crystal & symmetry & method & shear modulus [GPa] & Young's modulus [GPa] \\
\hline
hexagonal TbNiAl & P$\bar{6}$2m & r2SCAN & 39 & 102 \\
monoclinic SrHf(PO$_4$)$_2$ & C2/m & r2SCAN & 44 & 108 \\